Computed values

W2SeTe3 (P-6m2), P3m1 order with 0% unlike pairs | rev-vdW-DF2 | hole effective mass mh* harmonically averaged over directions: 0.602 m_e | E − E(P3m1 order, 7% unlike pairs): 1.819 meV per atom
tantalum niobium oxide (TaNbO5) (Pmc2_1), -4.5% uniaxial strain along [100] | PBE | hole effective mass mh* harmonically averaged over directions: 1.572 m_e
CuInPI (I2_12_12_1) | PBE (remark: doubtful: the gap is so narrow that the bands may be inverted) | hole effective mass mh* harmonically averaged over directions: 0.182 m_e
yttrium aluminum nitride (YAlN2) (P-6m2) | RPBE (remark: doubtful: the gap is so narrow that the bands may be inverted) | hole effective mass mh* harmonically averaged over directions: 0.152 m_e
rubidium lanthanum tin oxide (RbLaSn2O6) (P4/mmm) | PBEsol (remark: doubtful) | hole effective mass mh* harmonically averaged over directions: 1.971 m_e
lead aluminum hafnium oxide (PbAl2HfO6) (P4/mmm) | LAK (remark: doubtful) | hole effective mass mh* harmonically averaged over directions: 2.453 m_e
lead zirconium tin oxide (Pb2ZrSnO6) (P4mm) | r²SCAN | hole effective mass mh* harmonically averaged over directions: 1.081 m_e
barium indium niobate (P4/mmm), +1% biaxial strain in the (001) plane | r²SCAN (remark: doubtful) | hole effective mass mh* harmonically averaged over directions: 0.642 m_e
scandium indium nitride (Sc2InN3) (Immm), -2.4% uniaxial strain along [100] | PBE | hole effective mass mh* harmonically averaged over directions: 0.582 m_e | elastic strain energy: 7.542 meV per atom | σ (uniaxial, tension positive): -8.541 GPa
sodium bismuth sulfide (I4_1/amd), -2% biaxial strain in the (001) plane | PBEsol | hole effective mass mh* harmonically averaged over directions: 0.101 m_e | elastic strain energy: 10.47 meV per atom | direction-averaged in-plane stress σip (positive for tension): -3.701 GPa
Ge4SSe3 (Pm), +0.5% uniaxial strain along [010] | rev-vdW-DF2 (remark: doubtful) | hole effective mass mh* harmonically averaged over directions: 0.472 m_e
rhombohedral BTO, -2.4% biaxial strain in the (0001) plane | GLLB-SC | hole effective mass mh* harmonically averaged over directions: 2.108 m_e
Cd2SSe (Pm), -1% uniaxial strain along [100] | PBE | hole effective mass mh* harmonically averaged over directions: 0.271 m_e
HfTi3O8 (Cm) | GFN1-xTB (tight binding) (remark: doubtful) | hole effective mass mh* harmonically averaged over directions: 3.259 m_e
In4SeS3 (Pm) | PBE (remark: doubtful: it relaxed to a cell whose proportions differ from the given one's by over 8%) | hole effective mass mh* harmonically averaged over directions: 0.697 m_e
low quartz (silicon dioxide), +0.5% biaxial strain in the (0001) plane | LAK (remark: doubtful) | hole effective mass mh* harmonically averaged over directions: 3.237 m_e
Na7AgB4O10 (P1) | PBE+D3 (remark: doubtful) | hole effective mass mh* harmonically averaged over directions: 8.362 m_e
lead calcium zirconium oxide (PbCaZr2O6) (P4/mmm) | PBE | hole effective mass mh* harmonically averaged over directions: 0.508 m_e
Sn2CO6 (C222) | PBE (remark: doubtful) | hole effective mass mh* harmonically averaged over directions: 5.200 m_e
cadmium zinc chloride (Cd2ZnCl6) (P-3m1) | PBE+D3(BJ) (remark: doubtful) | hole effective mass mh* harmonically averaged over directions: 1.706 m_e
Mg2Hg2S3Se (P3m1) | PBE (remark: doubtful: the gap is so narrow that the bands may be inverted) | hole effective mass mh* harmonically averaged over directions: 0.192 m_e
yttrium scandium gallium oxide (YScGa2O6) (P-3m1), -3% biaxial strain in the (10-10) plane | r²SCAN | hole effective mass mh* harmonically averaged over directions: 1.158 m_e | elastic strain energy: 19.44 meV per atom | direction-averaged in-plane stress σip (positive for tension): -9.001 GPa
Zr2S3Se, sheet, -0.8% biaxial strain in its plane | LDA+SOC (remark: doubtful) | hole effective mass mh* harmonically averaged over directions: 1.592 m_e
indium niobate (Cmmm), +1% biaxial strain in the (001) plane | LDA | hole effective mass mh* harmonically averaged over directions: 1.946 m_e | elastic strain energy: 2.539 meV per atom | direction-averaged in-plane stress σip (positive for tension): 3.254 GPa